Computed values

According to r²SCAN, hafnium indium carbide (Hf2InC) (space group R-3m) has an enthalpy of formation of -0.82 eV atom⁻¹.
According to PBEsol, LuRuSn (space group P4/nmm) has an enthalpy of formation of -0.54 eV atom⁻¹.
At the r2SCAN+rVV10 level, HfSc2O5 (space group Cmcm) (remark: doubtful: it includes the strain energy of another functional's geometry) shows an enthalpy of formation of -3.88 eV atom⁻¹.
At the HSE06 level, ordered W0.5Mo0.5N (space group P3m1) shows an enthalpy of formation of 0.01 eV atom⁻¹.
According to PET-OMat-S (machine-learned potential), BiInCu (space group P63mc) has an enthalpy of formation of 0.10 eV atom⁻¹.
According to HSE06, Cu2NiMo (space group P4mm) (remark: doubtful: it includes the strain energy of another functional's geometry) has an enthalpy of formation of 0.17 eV atom⁻¹.
At the vdW-DF2 level, MgPbSn4Se3S3 (space group P2/m) shows an enthalpy of formation of -0.68 eV atom⁻¹.
At the SCAN+rVV10 level, Ca4Cu4As2BiSb (space group Imm2) (remark: doubtful: it includes the strain energy of another functional's geometry) shows an enthalpy of formation of -0.76 eV atom⁻¹.
According to N12, In6NP2As3 (space group P3m1) has an enthalpy of formation of 0.00 eV atom⁻¹.
According to optB86b-vdW, TiHf2N2 (space group R-3m) has an enthalpy of formation of -1.60 eV atom⁻¹.
At the RPA@r2SCAN level, full-Heusler Fe2TiGe shows an enthalpy of formation of -0.43 eV atom⁻¹.
According to optPBE-vdW, Ga2IBr (space group C2/m) has an enthalpy of formation of -0.69 eV atom⁻¹.
According to r²SCAN, CuWTi (space group I4mm) has an enthalpy of formation of 0.25 eV atom⁻¹.
At the PBEsol level, Cu2Ir3CoBa2 (space group Pm) shows an enthalpy of formation of -0.04 eV atom⁻¹.
According to HSE06, Pd2Ni2W (space group Cm) has an enthalpy of formation of 0.01 eV atom⁻¹.
At the r2SCAN+D3(BJ) level, Th3S3H3IBr2 (space group Cm) shows an enthalpy of formation of -1.77 eV atom⁻¹.
According to AM05, GaIn2As2P (space group Cm) (remark: doubtful: it includes the strain energy of another functional's geometry) has an enthalpy of formation of -0.25 eV atom⁻¹.
At the PET-MAD-S 1.6 (machine-learned potential) level, In4AuPtSc6 (space group I4/mmm) shows an enthalpy of formation of -0.71 eV atom⁻¹.
According to AM05, Sn3Se2Te (space group C2/c) (remark: doubtful: it includes the strain energy of another functional's geometry) has an enthalpy of formation of -0.35 eV atom⁻¹.
According to PBEsol, Mg4N2BrI (space group R-3m) has an enthalpy of formation of -0.93 eV atom⁻¹.
At the PET-MAD-S 1.6 (machine-learned potential) level, WTaHf (space group Imma) shows an enthalpy of formation of -0.10 eV atom⁻¹.
According to r²SCAN, InIrFeTi (space group F-43m) has an enthalpy of formation of -0.32 eV atom⁻¹.
According to optB86b-vdW, RuVMoC (space group P-3m1) has an enthalpy of formation of -0.21 eV atom⁻¹.
According to PBEsol+D3(BJ), Cd2SiGeN4 (space group I-4) has an enthalpy of formation of -0.45 eV atom⁻¹.